Simulation summary

[r2SCAN] Y₄Ti₃O₁₂ [P1̄]: static permittivity = 18.0